Simulation summary

aqueous conversion of [Zr(C2O4)(OH)(H2O)4]⁺ (pentagonal bipyramidal, singlet, ligand bound by 2 carboxyl O) to [Zr(C2O4)(OH)(H2O)5]⁺ (dodecahedral, singlet, ligand bound by 2 carboxyl O), balanced by liquid water; ligand, in any protonation state: oxalate; r2SCAN-D4/SMD//B3LYP-D4 with no outer waters (remark: not checked against measurements); standard Gibbs energy change at 25 °C 11.5 kJ/mol